Simulation summary

hexagonal LiO in No. 194, (11-20) surface plane, slab thickness = 6.3 Å by HSE06@PBE → electron affinity 1.30 eV
rhombohedral Ca2N in No. 166, (11-20) surface plane, slab thickness = 7.1 Å by CHGNet 0.3.0 (machine-learned potential) → surface energy 0.48 J/m²